Computed values

formula  space group  functional  density of electronic states g(E) within roughly 0.2 eV on either side of the Fermi level [states/eV per atom]
BaCu  Pnma  AM05  0.648